Calculated properties

We ran r²SCAN on SnSi2Ge3 (No. 119) and found that its conduction-band effective mass is 0.08 m_0.
We ran GGA-PBE on a sheet of GeSnI4 (-1.5% biaxial strain in its plane) and found that its conduction-band effective mass is 0.25 m_0.
We ran GGA-PBE on ScInO3 (R32) and found that its conduction-band effective mass is 0.36 m_0.
When cubic CsTlCl3 (Fm-3m) is calculated with LDA, the conduction-band effective mass is 0.21 m_0.